DFT results

the aqueous cleavage of the Si-O bond of Si(OSiH3)(OH)2-OSiH3 (a cluster model of SiO2) by water (helped by H2SO4), 3 further explicit waters, etchant at 1 mol/L, its parts already together, associative path
functional: r2SCAN-D4/SMD//B3LYP-D4
remark: this method missed its lab check
Gibbs energy barrier at 25 °C (largest rise from the reactants or any minimum reached first): 70.3 kJ/mol
log10 of the Eyring rate per bond in s⁻¹ (25 °C, 1 mol/L of preassociated etchant): 0.5

the reaction CH2C(O)CHCHCHCH* + O* → CHCHCHCHC(CH)O* + OH* on Ir(211)
functional: harmonic transition-state theory on r2SCAN+rVV10//rev-vdW-DF2
remark: the same calculation in rev-vdW-DF2 missed its lab check on barriers; a much lower path may exist
log10 of the forward rate constant in s⁻¹ (200 °C, per site at unit coverages): -5.1
log10 of the forward rate constant in s⁻¹ (300 °C, per site at unit coverages): -1.8
log10 of the forward rate constant in s⁻¹ (400 °C, per site at unit coverages): 0.4
log10 of the backward rate constant in s⁻¹ (300 °C, per site at unit coverages): -3.1

a-Si₃N₄ slab terminated by NH₂ (4.3 nm⁻²) and NH (4.3 nm⁻²), reaction N-H* + Hf(MeCp)2Me2 → N-Hf(MeCp)Me2* + MeCpH (Hf(MeCp)2Me2 = dimethylbis(methylcyclopentadienyl)hafnium), 2.33 nm² cell
functional: HSE06-D3(BJ)//r2SCAN+rVV10
remark: not checked against measurements; its edge-sharing tetrahedra may be unusually reactive; one patch of a glass that a learned potential made; the slab has a lower form
reaction energy (from the separated reactants to the adsorbed products): -0.48 eV
reaction energy (from the separated reactants to the separated products): 0.17 eV
desorption energy of the gaseous product: 0.65 eV

amorphous SiO2 with 4.1 OH per nm², reaction O-H* + MoCl5 → O-MoCl4* + HCl at a full inhibitor layer of 1,3-diisopropylimidazol-2-ylidene (bound by IiPr + H* → C9H17N2*; 0.7 per nm²), 1.45 nm² cell
functional: HSE06-D3(BJ)//r2SCAN+rVV10
remark: not checked against measurements; an unconfirmed saddle; one patch of a glass that a learned potential made; the slab has a lower form
transition-state energy (relative to the separated reactants): -0.34 eV
activation barrier (from the adsorbed state): 1.99 eV
shift of the transition-state energy by the inhibitor (inhibited less uninhibited surface, each at its best site): 0.17 eV